| formula | space group | system | theory | result | measured |
|---|---|---|---|---|---|
| CsBr | P63/mmc | - | PET-MAD-S 1.6 (machine-learned potential) | modulus of rigidity (Hill average) 2.96 GPa; Young's modulus E in the Hill approximation 7.96 GPa; total energy with respect to the CsCl structure type 61.29 meV/atom; Poisson's ratio (Hill) 0.343 | CsBr (CsCl structure, Pm-3m): shear modulus 8.84 GPa (293 K, Hill average of single-crystal constants, ultrasonic pulse); CsBr (Pm-3m): Young's modulus 22 GPa; CsBr (cubic, Pm-3m): Poisson's ratio 0.26 (polycrystal, 293 K) |
| Pb6SiO8 | P63mc, hexagonal | on the lattice of Sn6SiO8 | hybrid DFT (HSE06) | calculated minimum direct band gap 2.887 eV | - |